Simulation summary

| crystal | space group | case | functional | remark | result |
|---|---|---|---|---|---|
| HfO2 (hafnia) | Pca21, no. 29 | substitutional rhenium on the hafnium site (ReHf) | DD-RSH-CAM | - | minimum Re–O interatomic distance in charge state -3 2.06 angstrom; magnitude of the Re displacement from its lattice site for defect charge -3 0.70 angstrom |
| clean (111) facet of Cu | - | inhibitor layer of (diethylamino)trimethylsilane (bound by SiMe3(NEt2) → SiC7H18N* + ½ H2), 1.48 nm² surface unit cell | RPBE//r²SCAN+rVV10 | r2SCAN+rVV10 missed its lab check on layers' densities and losses; the full layer is unfavourable at 200 °C and 100 Pa; this layer may not form | saturation coverage, until sites run out or further molecules gain over 0.5 eV less than the first 0.7 molecules per nm² |
| a-InGaZnO4 | - | Zn atom (neighbours O at 1.87 and 1.95 Å; H at 1.96 Å; nearest metal Ga at 2.54 Å; 1.85 Å from the defect) at an O vacancy holding one H (charge 0; as H on metal; the missing O was bonded to 1 Ga and 2 Zn; nearest metals Zn at 1.9 Å, Ga at 1.9 Å, Zn at 2.2 Å, Ga at 2.8 Å and Zn at 2.9 Å) | HSE06 on r²SCAN geometries | a learned potential made the glass; the structure isn't a minimum in HSE06; this form is never the stable one in HSE06 | l = 0 component of the spin population in the atom's PAW augmentation sphere 0.073 electrons; l = 1 projected spin population in the atom's PAW augmentation sphere 0.071 electrons; d component of the site-projected spin magnetisation (PAW sphere) 0.011 electrons |
| Hf(HI)NI adsorbed on the Hf/N-terminated HfN(100) surface | - | - | rev-vdW-DF2 | the program warned about an electronic state | minimum adsorbate–surface Hf–N distance 2.18 angstrom; shortest adsorbate-surface Hf-Hf bond length 3.00 angstrom; minimum adsorbate–surface I–Hf distance 3.05 angstrom; minimum adsorbate–surface N–Hf distance 1.99 angstrom; longest Hf–I bond in the adsorbed species 2.88 angstrom; I–H bond length in the adsorbate 1.86 angstrom |
| uncovered (111) face of iridium | - | surface Ir atom (bonded to 9 Ir, and to I of the adsorbate; level with the adsorbate-free surface's top heavy atom; one of 3 alike) beside reacted HI (split into I (on Ir) and H (on Ir)), at a coverage of 0.98/nm² | RPBE ΔSCF on r²SCAN+rVV10 geometries | its lab check passed, but had no case like this; other products may be lower | E_B(Ir 4f7/2) (E_F = 0, calibrated to one experimental line) 60.45 eV; Ir 4f7/2 core-level shift with respect to the substrate line -0.36 eV |
| TiAl3 (titanium trialuminide) | I4/mmm, no. 139 | interstitial nitrogen (N_i), 1 bar N2 atmosphere, in the absence of compound formation | r²SCAN+rVV10 on rescaled r²SCAN geometries | not checked against measurements; beyond the dilute limit, so only a formal value | log10 of the nitrogen solubility (atoms per host atom) at 100 °C 9.3; log10 of the nitrogen solubility (atoms per host atom) at 400 °C 3.1; log10 of the nitrogen solubility (atoms per host atom) at 800 °C 0.3 |
| beta-silicon nitride | P63/m, no. 176 | phosphorus–carbon defect pair (PSi–CSi), charge 0, spin 1/2, about C1 symmetry, nucleus: Si with 4 N at 1.75 to 1.78 Å, 2.99 Å from the atom with the most spin | DD-PBE0 on HSE06 geometries | the isotropic part lacks core polarization | Si-29 contact hyperfine constant -65.6 MHz; A_dip(²⁹Si) (A∥ = A_iso + 2A_dip) -3.90 MHz |
| amorphous indium gallium zinc oxide with an atomic ratio of In:Ga:Zn = 1:3:2 | - | O atom (neighbours Ga at 1.81 Å (which has 4 O), Zn at 1.98 Å (4 O), Ga at 2.04 Å (5 O); 2.53 Å from the defect) at interstitial H (charge -1; as H on metal; nearest metals Zn at 1.7 Å, Zn at 1.7 Å, Zn at 2.4 Å, Zn at 3.1 Å and In at 3.1 Å) | LAK on r²SCAN geometries | such values missed their lab check; a learned potential made the glass; usually not the lowest form at this charge | nuclear quadrupole coupling constant C_Q of ¹⁷O 5.88 MHz; quadrupolar asymmetry parameter η_Q 0.22 |
| bixbyite In2O3 | Ia-3 | Cu on In's site, charge 0, spin 1, on the In site with 6 O at a mean 2.18 Å, about S6 symmetry, nucleus: O with 4 In at 2.14 to 2.21 Å, 4.52 Å from the atom with the most spin, mean of 6 alike | DD-PBE0 on HSE06 geometries | - | ¹⁷O isotropic hyperfine coupling constant -0.55 MHz; ¹⁷O anisotropic HFCC A_aniso (A∥ = A_iso + 2A_aniso) -0.76 MHz; ¹⁷O NQCC 1.27 MHz; site spin magnetisation (Voronoi-cell integration) 0.007 electrons |
| wurtzite zinc oxide | - | substitutional lithium on the zinc site (LiZn), charge state -1, free-carrier scattering neglected, defect concentration 1 × 10²⁰ cm⁻³ | HSE06 (partly with r²SCAN force constants) + T-matrix and Boltzmann transport | the same calculation in r2SCAN missed its lab check on dopants that give free carriers; the defect's scattering is probably a little low; the longest shear waves are probably too slow | mode-averaged phonon-defect scattering rate at ν = 0.5 THz 0.014 ns⁻¹; mode-averaged phonon-defect scattering rate at ν = 1 THz 0.21 ns⁻¹ |
| one Zr adatom on free-standing monolayer 1H-MoS2 with one Mo replaced by Nb | - | transition-state structure for through-plane migration across the sheet | r²SCAN+rVV10 | - | d_min(Zr–Nb) 2.88 angstrom; sheet distortion energy (E_dist) 7.85 eV |
| CH3CHCH2/NiSi2(111) (Si-terminated) | - | - | rev-vdW-DF2 | this method missed its lab check on binding energies | harmonic ΔG_ads at 200 °C, 10 Pa 0.29 eV; harmonic ΔG_ads at 300 °C, 10 Pa 0.57 eV; harmonic ΔG_ads at 400 °C, 10 Pa 0.84 eV |
| HF/Y2O3(111) (bixbyite phase, coverage 1.5 nm⁻², clean starting surface) | - | surface unit cell of 1.94 nm² | r²SCAN+rVV10 | - | mean QTAIM (Bader) atomic charge of added F bonded to 2 Y -0.86 e; mean F-Y bond distance for added F coordinated to 2 Y 2.366 angstrom |
| an isolated pair of neutral Ne and Ge atoms | - | lowest electronic state found, head-on collision, by centre-of-mass energy | scalar-relativistic LDA | not checked against measurements | distance of closest approach r_0 at E = 1000 eV 0.4287 angstrom; distance of closest approach r_0 at E = 3000 eV 0.2815 angstrom |
| alpha-phase Al2O3 with a clean exposed (0001) plane | - | ordered monolayer of the alcohol C4H10O (R-OH → RO* + H*, R = butyl, H* on a surface anion), areal density 2.56 nm⁻², 1-molecule supercell | rev-vdW-DF2 | this kind of calculation missed its lab check; such tilts were far too large | θ_tilt of the chains (vs surface normal) 102 degrees |
| clean TiN (100) facet | - | tricarbonyl(2,3-dimethylbutadiene)ruthenium adsorbed on a full inhibitor layer of butanal (bound by butanal → C4H7O* + ½ H2; 5.6 per nm²), 1.78 nm² surface unit cell | r²SCAN+rVV10 | not checked against measurements | molecular adsorption energy, E(surface + molecule) − E(surface) − E(molecule) -0.61 eV |
| wurtzite-type ZnO with magnesium substituted on 50% of the cation sites | - | (0001) thin film, in-plane biaxial strain 0%, one Zn24Mg24O48 quasirandom supercell, homogeneous ferroelectric switching along the path through the planar h-BN-like configuration | r2SCAN | the same calculation in r2SCAN+rVV10 missed its lab check; real films switch at far lower fields | ideal coercive field from the steepest point of the switching energy profile, forward 22.3 MV/cm; intrinsic coercive field from max. dE/dP along the path, backward switching 22.4 MV/cm |
| the reaction CH3CHCH2* → CH2CHCH2* + H* on Mo(111) | - | - | optB88-vdW//rev-vdW-DF2 | not checked against measurements | reaction energy with each species adsorbed separately -0.28 eV |
| the second transition state in the aqueous cleavage of the Si-N bond of Si(NH2)2F-NHSiH3 (a cluster model of silicon nitride) by H3PO4 with H3O⁺ | - | 3 further explicit waters, etchant at 1 mol/L, its parts already together, associative path; at this point: 3 H transfers | ωB97M-V/SMD//B3LYP-D4 | - | Si-N WBO (bond to leaving group) 0.77; IAO charge on the central Si atom 1.81 e; partial charge on the leaving nitrogen from intrinsic atomic orbital analysis -1.16 e |
| Ti-doped m-ZrO2 (P21/c), 6.25 cat% Ti | - | lattice-matched to the polar phase's (111) plane under +1% biaxial strain, own minimum-energy orientation, cation disorder from a single Zr30Ti2O64 SQS | r2SCAN | not checked against measurements | ε_r^S (static, mean) 23.3; static ε^S_33 in the film frame, long axis at ~55° and twofold axis at ~55° to the film normal, normal within the obtuse monoclinic angle 24.9; average high-frequency dielectric constant ε_∞ 5.15; lowest principal clamped static permittivity ε^S 19.1; intermediate principal static κ at fixed strain 24.8; largest principal static ε_r at constant strain 25.9 |
| gas-phase dissociative electron attachment e⁻ + Si(OMe)3(OCH2CF3) → Si(OMe)3 + OCH2CF3⁻ | - | - | PBE0-D3(BJ)//ωB97X-D3(BJ) | not checked against measurements | minimum energy thermochemically required for the reaction at 0 K 2.79 eV |
| antiparallel bilayer of MoSi2N4 in AbBcBbA BaAcAaB stacking | - | anion positions in capital letters, lowest atomic plane first | rev-vdW-DF2 with spin-orbit coupling | not checked against measurements | E_v(Γ) vs. top-surface vacuum level -5.529 eV; layer-projected weight of the valence band maximum (VBM) on layer 1 from the bottom 50 %; layer-projected weight of the valence band maximum (VBM) on layer 2 from the bottom 50 %; energy of the conduction band bottom at K with the top-side vacuum level set to zero -3.836 eV; layer-resolved CBM weight (layer 1, numbered bottom to top) 50 %; layer-resolved CBM weight (layer 2, numbered bottom to top) 50 % |
| Al7BN8 | Cm, no. 8 | substitutional zirconium on the boron site (ZrB), ordered compound, μ_i set to the pure elements | HSE06 | a hybrid suits this metal reservoir poorly; not checked against measurements | defect formation energy with E_F halfway between the VBM and CBM -2.37 eV; defect charge state q (E_F at midgap) 1 e; formation energy (charge +1, Fermi level at VBM) -4.90 eV; formation energy (charge 0, Fermi level at VBM) -0.82 eV; formation energy (charge -1, Fermi level at VBM) 4.12 eV; formation energy (charge -2, Fermi level at VBM) 9.11 eV |
| reactant complex of the gas-phase ligand exchange Pt(CH3)3Cp + AlH3 → PtH(CH3)2Cp + AlH2(CH3) | - | in the singlet electronic state | r²SCAN-D4//ωB97X-D3(BJ) | not checked against measurements | enthalpy relative to the separated reactants at 298 K -91.5 kJ/mol |